Simulation summary

With LAK on r²SCAN geometries, we obtain for an In atom (bonded to 5 O; to 6 O without the defect; 2.37 Å from the defect) at an O vacancy holding one H (charge +1; as H on metal; the missing O was bonded to 2 In, 1 Ga and 1 Zn; nearest metals Ga at 2.0 Å, In at 2.3 Å, Zn at 2.3 Å, In at 2.4 Å and Zn at 3.3 Å) in amorphous InGaZnO4 (remark: such values missed their lab check, which had only other elements; a learned potential made the glass; the sign means little, as η is near 1) a quadrupole coupling C_Q of ¹¹⁵In of 207 MHz.